Simulation summary

Q: What does DFT (PBEsol) give for Ag_{Ni} in Ni3In (space group P6_3/mmc) (16.7% Ag-doped) (remark: doubtful)?
A: The electronic DOS in a window of about ±0.4 eV centered on the Fermi energy is 1.021 states/eV per atom and the M_tot per cell is 0.000 μB.

Task: estimate the HISS result for P substituting for Ge in GeSi6C (space group R3m) (1 in 4).
Answer: electronic DOS in a window of about ±0.4 eV centered on the Fermi energy 0.087 states/eV per atom

Task: estimate the r2SCAN-L result for V4C2PS (space group P-6m2).
Answer: electronic DOS in a window of about ±0.4 eV centered on the Fermi energy 0.624 states/eV per atom

Task: estimate the WC result for Hf2Pt3Ni3 (space group Pmmm) (remark: doubtful: the average over energy may be far from the value at the Fermi level itself, and can even change the other way).
Answer: electronic DOS in a window of about ±0.4 eV centered on the Fermi energy 0.264 states/eV per atom

Q: What does r2SCAN+SOC give for LaIrZn (space group Pnma)?
A: The electronic DOS in a window of about ±0.4 eV centered on the Fermi energy is 0.514 states/eV per atom.

Task: estimate the r2SCAN meta-GGA result for Zn_{Mn} in LaYMn4Si4 (space group P4/mmm) (1 out of 12) (remark: doubtful: the cells may be in different spin or electronic states, so their differences needn't come from the stated change).
Answer: electronic DOS in a window of about ±0.4 eV centered on the Fermi energy 0.551 states/eV per atom, spin polarisation in the vicinity of the Fermi level -35.34 %, M_tot per cell 38.7 μB and maximum spin magnetic moment on a single atom 3.666 μB

Q: What does r2SCAN meta-GGA give for V_{Co}^× (site 2 of 2) in CsCo3O6 (space group C2/m) (cell size N_atoms = 30)?
A: The electronic DOS in a window of about ±0.4 eV centered on the Fermi energy is 0.430 states/eV per atom, the spin polarisation in the vicinity of the Fermi level is -83.44 %, the M_tot per cell is 9 μB and the maximum spin magnetic moment on a single atom is 0.731 μB.

Task: estimate the r2SCAN meta-GGA result for B_{C} (next to 2 W) in YWC2 (space group Pnma) (1 out of 16).
Answer: electronic DOS in a window of about ±0.4 eV centered on the Fermi energy 0.308 states/eV per atom

Q: What does r2SCAN meta-GGA give for PdAl4Si (space group R-3m) (remark: doubtful)?
A: The electronic DOS in a window of about ±0.4 eV centered on the Fermi energy is 0.318 states/eV per atom.

Task: estimate the DFT-LDA result for Ti_{Ru}^× in Ti3Ru2Cu (space group P4/mmm) (cell size N_atoms = 24).
Answer: electronic DOS in a window of about ±0.4 eV centered on the Fermi energy 0.911 states/eV per atom

Task: estimate the HSE06 hybrid DFT result for Nb substituting for Ni in Ni (space group Fm-3m) (1 in 27) (remark: doubtful: the cells may be in different spin or electronic states, so their differences needn't come from the stated change).
Answer: electronic DOS in a window of about ±0.4 eV centered on the Fermi energy 0.338 states/eV per atom, spin polarisation in the vicinity of the Fermi level -24.77 %, M_tot per cell 19.72 μB and maximum spin magnetic moment on a single atom 1.000 μB

Q: What does v2-sregTM give for Pb_{In} (next to 2 Ca, 8 In and 2 Rh) in CaRhIn4 (space group Pmma) (1 out of 16)?
A: The electronic DOS in a window of about ±0.4 eV centered on the Fermi energy is 0.269 states/eV per atom.

Q: What does HSE12 give for Se_{O} (2-fold site) in IrCu2O5 (space group C2/c) (1 out of 30)?
A: The electronic DOS in a window of about ±0.4 eV centered on the Fermi energy is 0.284 states/eV per atom.

Q: What does r2SCAN+rVV10 give for Ga_{Si} (site 3 of 6) in GeSi3C (space group R3m) (1 out of 18)?
A: The electronic DOS in a window of about ±0.4 eV centered on the Fermi energy is 0.101 states/eV per atom.

Q: What does r2SCAN meta-GGA give for V_{Al}^× (site 4 of 6) in Ta2NbNi3Al6 (space group Cm) (cell size N_atoms = 36)?
A: The electronic DOS in a window of about ±0.4 eV centered on the Fermi energy is 0.636 states/eV per atom.

Task: estimate the BEEF-vdW result for Sc5ZrRu6 (space group Immm).
Answer: electronic DOS in a window of about ±0.4 eV centered on the Fermi energy 0.801 states/eV per atom